Calculated properties

r²SCAN run on Co8Pt16BP3 in P4/mmm finished: density = 15.61 g/cm3, formation energy with respect to competing phases = 37 meV atom⁻¹, crystal binding energy relative to isolated atoms = 5.42 eV/atom, Fermi-level density of states = 0.44 per eV per atom
r²SCAN run on CaGe2O5 in Cmce finished: density = 5.04 g/cm3, crystal binding energy relative to isolated atoms = 5.19 eV/atom [experimental value: CaGe2O5 (phase not stated): density = 4.86 g/cm³]
rev-vdW-DF2 run on CsNbSBr4 in C2 finished: density = 4.25 g/cm3, formation energy with respect to competing phases = 28 meV atom⁻¹
r2SCAN+rVV10 run on LiPdH in P4/mmm finished: density = 6.35 g/cm3, formation energy with respect to competing phases = 15 meV atom⁻¹, crystal binding energy relative to isolated atoms = 3.19 eV/atom, Fermi-level density of states = 0.14 per eV per atom
r2SCAN+U run on Ca2Ti5O9 in P-1 finished: density = 4.34 g/cm3, formation energy with respect to competing phases = 24 meV atom⁻¹
r2SCAN+rVV10 run on Sr3Au2 in R-3 finished: density = 6.70 g/cm3, formation energy with respect to competing phases = -10 meV atom⁻¹, crystal binding energy relative to isolated atoms = 3.35 eV/atom, Fermi-level density of states = 0.54 per eV per atom
r²SCAN run on Mg15MnSe16 in Im-3m finished: density = 4.26 g/cm3, formation energy with respect to competing phases = 13 meV atom⁻¹
r2SCAN+U run on nickel dichromate in P2_1 finished: density = 3.05 g/cm3, formation energy with respect to competing phases = 33 meV atom⁻¹